DFT results

We ran PET-OMat-S (machine-learned potential) on monoclinic PbMgSnHgTe$_{4}$ [No. 10] (remark: doubtful: the cell and its end members may not have kept one structure) and found that its PbSn$_{2}$HgTe$_{4}$–PbMg$_{2}$HgTe$_{4}$ mixing energy (P2/m endmembers as reference) is 17.53 meV/atom.